Simulation summary

Crystal & Space group & Case & Theory & Remark & Result \\
\hline
hexagonal La2O3 & P-3m1 & Nb on La's site & G0W0 from r2SCAN + r2SCAN relaxation energies & less sure for a partly filled d or f shell; r2SCAN misplaces the host's 4f levels; a charge may not be stable; the host's gap may be too narrow; not converged with the cell's size; not checked against measurements & (0/+) defect level above the top of the valence band 4.36 eV; (-/0) defect level above the top of the valence band 4.62 eV \\
bixbyite O$_3$Y$_2$ & - & Li on the Y site (Li$_\text{Y}$), lattice site of multiplicity 8 and Wyckoff letter a, bonded to 6 O, bond lengths averaging 2.28 Å & G0W0 from r2SCAN + r2SCAN relaxation energies & the host's gap may be too narrow; the carriers probably lie mostly on the host's atoms; not converged with the cell's size; not checked against measurements & (+/2+) defect level above the top of the valence band 1.42 eV \\
monoclinic HfO2 & P21/c & interstitial Cu, net spin 1 μB at charge 0 and 0 μB at charge -1 & DFT (r2SCAN) & one charge is never the lowest (negative U); this method missed its lab check & (-/0) defect level above the top of the valence band 3.88 eV; (-/0) defect level below the bottom of the conduction band 0.71 eV \\
free-standing 2H-MoS$_2$ monolayer containing P_S next to V_S in the opposite S sublayer & - & - & rev-vdW-DF2 & such values missed their lab check & (0/+) defect level above the top of the valence band 0.01 eV; (0/+) defect level below the bottom of the conduction band 1.72 eV; charge-state transition energy E(+1/0) on the absolute vacuum scale -6.15 eV; (-/0) defect level above the top of the valence band 0.84 eV; (-/0) defect level below the bottom of the conduction band 0.89 eV; charge-state transition energy E(0/-1) on the absolute vacuum scale -5.32 eV \\
Se_Ga defect in a free-standing GaSe monolayer & - & - & r2SCAN+rVV10 & such values missed their lab check & (2-/-) defect level above the top of the valence band 2.57 eV; (2-/-) defect level below the bottom of the conduction band 0.02 eV; charge-state transition energy E(-1/-2) on the absolute vacuum scale -3.52 eV \\
AsGa & - & Fe interstitial (Fe$_\text{i}$) & DD-RSH-CAM & a lower state may be missing; spin-orbit coupling matters here, and is left out; less sure for a partly filled d or f shell; this method missed its lab check & (+/2+) defect level above the top of the valence band 0.80 eV; (+/2+) defect level below the bottom of the conduction band 0.77 eV \\
GaN & - & H interstitial neighboring Ge on the Ga site (H$_\text{i}$–Ge$_\text{Ga}$), spin magnetic moments of 0 and 1 μB in charge states +2 and +1, respectively, metastable in charge state +2 & DD-r2SCAN & one charge is never the lowest (negative U); the pair isn't bound at some charges & (+/2+) defect level above the top of the valence band 2.44 eV; (+/2+) defect level below the bottom of the conduction band 1.25 eV \\
freestanding 2H-phase WSe$_2$ monolayer with one Se atom replaced by N under 2% in-plane biaxial compression & - & - & hybrid DFT (HSE06) & the carrier is lower when delocalised; such values missed their lab check & (0/+) defect level above the top of the valence band -0.32 eV; (0/+) defect level below the bottom of the conduction band 2.47 eV; charge-state transition energy E(+1/0) on the absolute vacuum scale -5.72 eV \\
rhombohedral GaInO$_4$Zn & R3m, no. 160 & Ta on the In site (Ta$_\text{In}$) & HSE06 + a hydrogenic model with r2SCAN's band mass & spin-orbit coupling matters here, and is left out; less sure for a partly filled d or f shell; the host's gap may be too narrow & (+/2+) defect level above the top of the valence band 2.93 eV; (+/2+) defect level below the bottom of the conduction band 0.11 eV; (0/+) defect level above the top of the valence band 3.01 eV; (0/+) defect level below the bottom of the conduction band 0.03 eV \\
substitutional defect Ga_S in an unsupported 2H-WS$_2$ sheet one monolayer thick & - & - & r2SCAN+rVV10 + spin-orbit coupling & such values missed their lab check & (0/+) defect level above the top of the valence band 0.33 eV; (0/+) defect level below the bottom of the conduction band 1.38 eV; charge-state transition energy E(+1/0) on the absolute vacuum scale -5.39 eV; (-/0) defect level above the top of the valence band 1.38 eV; (-/0) defect level below the bottom of the conduction band 0.33 eV; charge-state transition energy E(0/-1) on the absolute vacuum scale -4.34 eV \\
monoclinic B$_4$C & Cm, no. 8 & As interstitial (As$_\text{i}$) & G0W0 from r2SCAN + r2SCAN relaxation energies & a lower state may be missing; a charge may not be stable; the host's gap may be too narrow; the guest may have taken a host atom's site; not converged with the cell's size; not checked against measurements & (+/2+) defect level above the top of the valence band 0.26 eV \\
GaP & - & As interstitial (As$_\text{i}$) & G0W0 from r2SCAN + r2SCAN relaxation energies & a lower state may be missing; a charge may not be stable; an unsure finite-size correction; the guest may have taken a host atom's site; not converged with the cell's size; not checked against measurements & (2+/3+) defect level above the top of the valence band 0.06 eV \\
Si & - & C interstitial neighboring a substitutional N atom (C$_\text{i}$–N$_\text{Si}$), most stable geometry for each charge state & DD-r2SCAN & - & (0/+) defect level above the top of the valence band 0.34 eV; d(E$_T$ − E$_V$)/dp, +1/0 level -13 meV/GPa; ∂(E$_{CBM}$ − ε(+1/0))/∂P -4 meV/GPa \\
TeZn & - & Ta on the Zn site (Ta$_\text{Zn}$) & hybrid DFT (HSE06) & spin-orbit coupling matters here, and is left out; less sure for a partly filled d or f shell; a charge may not be stable & (+/2+) defect level above the top of the valence band 0.19 eV; (+/2+) defect level below the bottom of the conduction band 2.13 eV \\
InP & - & Al interstitial (Al$_\text{i}$) & r2SCAN+rVV10 with HSE06 band edges + a hydrogenic model with r2SCAN's band mass & a lower state may be missing & (0/+) defect level above the top of the valence band 1.41 eV; (0/+) defect level below the bottom of the conduction band 0.01 eV \\
Te_Se in free-standing monolayer 1T-SnSe$_2$ & - & - & r2SCAN+rVV10 & such values missed their lab check & (0/2+) defect level above the top of the valence band -0.23 eV; (0/2+) defect level below the bottom of the conduction band 1.34 eV; charge-state transition energy E(+2/0) on the absolute vacuum scale -6.57 eV \\
CuAu-I ordered In$_{0.5}$Ga$_{0.5}$As & P$\bar{4}$m2, no. 115 & H interstitial neighboring Si on the In site (H$_\text{i}$–Si$_\text{In}$), ordered alloy, lowest-energy configuration for each charge state & DD-r2SCAN & the pair may not be bound; not checked against measurements & (0/2+) defect level above the top of the valence band 0.29 eV; d(E$_T$ − E$_V$)/dp, +2/0 level -47 meV/GPa; ∂(E$_{CBM}$ − ε(+2/0))/∂P 146 meV/GPa \\
alpha-quartz GeO2 & P3121 & vacancy of O next to a vacancy of O, in its lowest form at each charge & hybrid DFT (HSE06) & its two charges lie on unlike sites or axes; not checked against measurements & (-/0) defect level above the top of the valence band 5.18 eV; d(E$_T$ − E$_V$)/dp, 0/-1 level 81 meV/GPa; ∂(E$_{CBM}$ − ε(0/-1))/∂P -25 meV/GPa \\
beta-N$_4$Si$_3$ & - & C on the N site (C$_\text{N}$), N site in a shell of 3 Si, mean radius 1.73 Å, charge states +1 and 0 with net moments of 0 μB and 1 μB respectively & DD-r2SCAN & - & (0/+) defect level above the top of the valence band 1.37 eV; (0/+) defect level below the bottom of the conduction band 5.58 eV \\
orthorhombic ordered Hf$_{0.5}$Zr$_{0.5}$O$_2$ & Cmmm, no. 65 & C on the Zr site (C$_\text{Zr}$) & hybrid DFT (HSE06) & the carriers may be the host's own; a charge may not be stable; the host's gap may be too narrow & (0/4+) defect level above the top of the valence band 0.96 eV; (0/4+) defect level below the bottom of the conduction band 4.35 eV \\
zinc-blende SiGe & F-43m & Hg on Si's site, an ordered alloy, in its lowest form at each charge & hybrid DFT (HSE06) & the spin is unsure; not checked against measurements & (-/0) defect level above the top of the valence band 0.35 eV; d(E$_T$ − E$_V$)/dp, 0/-1 level -1 meV/GPa; ∂(E$_{CBM}$ − ε(0/-1))/∂P -16 meV/GPa \\
orthorhombic N$_2$OSi$_2$ & Cmc2$_1$, no. 36 & F interstitial (F$_\text{i}$) & hybrid DFT (HSE06) & a lower state may be missing; the host's gap may be too narrow; this method missed its lab check & (-/+) defect level above the top of the valence band 1.07 eV; (-/+) defect level below the bottom of the conduction band 5.53 eV \\
Ru atom inserted into amorphous Zn$_2$SiO$_4$ & - & energetically preferred site of each cell, arithmetic mean over cells & HSE06 on r2SCAN geometries & not checked against measurements; a learned potential made the glass & (3+/4+) defect level above the top of the valence band 1.11 eV; (2+/3+) defect level above the top of the valence band 2.19 eV; (+/2+) defect level above the top of the valence band 2.42 eV; (0/+) defect level above the top of the valence band 3.19 eV \\
low quartz (O$_2$Si) & - & Ir interstitial (Ir$_\text{i}$), spin magnetic moments of 0 and 1 μB in charge states -1 and -2, respectively, metastable in charge state -1 & DFT (r2SCAN) & this method missed its lab check & (2-/-) defect level above the top of the valence band 5.22 eV; (2-/-) defect level below the bottom of the conduction band 1.39 eV \\
alpha-AlF$_3$ & R$\bar{3}$c, no. 167 & C on the Al site (C$_\text{Al}$) & r2SCAN with HSE06 band edges & an unsure finite-size correction; the host's gap may be too narrow; this method missed its lab check & (2-/-) defect level above the top of the valence band 8.11 eV; (2-/-) defect level below the bottom of the conduction band 2.41 eV; (3-/2-) defect level above the top of the valence band 9.03 eV; (3-/2-) defect level below the bottom of the conduction band 1.49 eV \\
bixbyite In2O3 & Ia-3 & Br on O's site & DD-RSH-CAM + a hydrogenic model with r2SCAN's band mass & the host's gap may be too wide; this method missed its lab check & (0/+) defect level above the top of the valence band 3.65 eV; (0/+) defect level below the bottom of the conduction band 0.03 eV \\
4H-CSi & - & N interstitial neighboring P on the C site (N$_\text{i}$–P$_\text{C}$), most stable geometry for each charge state & hybrid DFT (HSE06) & the pair may not be bound; its two charges lie on unlike sites or axes; not checked against measurements & (0/2+) defect level above the top of the valence band 0.91 eV; d(E$_T$ − E$_V$)/dp, +2/0 level 10 meV/GPa; ∂(E$_{CBM}$ − ε(+2/0))/∂P -8 meV/GPa \\
tellurobismuthite (Bi$_2$Te$_3$) & - & F on the Te site (F$_\text{Te}$), lattice site of multiplicity 3 and Wyckoff letter a, bonded to 6 Bi, bond lengths averaging 3.27 Å & r2SCAN+rVV10 with HSE06 band edges & spin-orbit coupling matters here, and is left out; this method missed its lab check & (-/+) defect level above the top of the valence band 0.69 eV; (-/+) defect level below the bottom of the conduction band 0.16 eV \\
α-GeSe & - & Cl on the Se site (Cl$_\text{Se}$) & hybrid DFT (HSE06) & this method missed its lab check & (-/+) defect level above the top of the valence band 1.25 eV; (-/+) defect level below the bottom of the conduction band 0.12 eV \\
fluorite CaF$_2$ & - & vacancy on the F sublattice (V$_\text{F}$), most stable geometry for each charge state & DD-r2SCAN & not checked against measurements & (-/0) defect level above the top of the valence band 11.14 eV; d(E$_T$ − E$_V$)/dp, 0/-1 level 49 meV/GPa; ∂(E$_{CBM}$ − ε(0/-1))/∂P 22 meV/GPa \\
substitutional nitrogen impurity (N_O) in amorphous In-Ga-Zn-O of composition In:Ga:Zn = 2:2:1 & - & O site, d(O–In) = 2.10, 2.11, 2.16, 2.65 Å in the pristine structure & hybrid DFT (HSE06) & a learned potential made the glass; not checked against measurements, and a related check on crystals missed; one site in one model & (-/+) defect level above the top of the valence band 1.29 eV \\
rutile TiO2 & P42/mnm & K on Ti's site & DD-RSH-CAM & - & (-/+) defect level above the top of the valence band 0.93 eV; (-/+) defect level below the bottom of the conduction band 3.15 eV; (3-/-) defect level above the top of the valence band 1.53 eV; (3-/-) defect level below the bottom of the conduction band 2.55 eV \\